First-principles data

gaseous [CuCl]2, name: copper monochloride dimer
functional: ωB97X-D3(BJ)
energy of zero-point vibrations: 0.080 eV

gaseous NH2Cl⁺, doublet, cation of: chloroamine
functional: ωB97X-D3(BJ)
energy of zero-point vibrations: 0.702 eV

gaseous HNCO, name: isocyanic acid
functional: ωB97X-D3(BJ)
energy of zero-point vibrations: 0.585 eV

gaseous TiF4(NCMe)⁺, doublet, rearranged, cation of: (acetonitrile)tetrafluorotitanium
functional: ωB97X-D3(BJ)
energy of zero-point vibrations: 1.569 eV

gaseous Sn(dmamp)2⁺, doublet, cation of: bis(1-dimethylamino-2-methyl-2-propoxo)tin
functional: ωB97X-D3(BJ)
energy of zero-point vibrations: 11.037 eV

gaseous WCl5(OH2)⁺, singlet, cation of: aquapentachlorotungsten
functional: ωB97X-D3(BJ)
remark: a structure keeps a stray imaginary mode
energy of zero-point vibrations: 0.878 eV

gaseous IrI(CO)⁺, doublet, cation of: carbonyliodoiridium
functional: ωB97X-D3(BJ)
energy of zero-point vibrations: 0.252 eV

gaseous Ga(allyl)3⁻, doublet, anion of: tris(allyl)gallium
functional: ωB97X-D3(BJ)
energy of zero-point vibrations: 5.666 eV

gaseous Ge2H4⁻, doublet, anion of: digermene
functional: ωB97X-D3(BJ)
energy of zero-point vibrations: 0.732 eV
ω$_{min}$ (harmonic): 187 cm^-1
highest harmonic frequency ω$_{max}$: 1927 cm^-1

gaseous CuCl(C2Me2), name: (2-butyne)chlorocopper
functional: ωB97X-D3(BJ)
energy of zero-point vibrations: 2.386 eV

gaseous CuCp(SMe2)⁺, doublet, cation of: (cyclopentadienyl)(dimethyl sulfide)copper
functional: ωB97X-D3(BJ)
energy of zero-point vibrations: 4.361 eV

gaseous CF3Cl⁻, doublet, much stretched, anion of: chlorotrifluoromethane
functional: ωB97X-D3(BJ)
energy of zero-point vibrations: 0.321 eV
ω$_{min}$ (harmonic): 78 cm^-1
highest harmonic frequency ω$_{max}$: 1116 cm^-1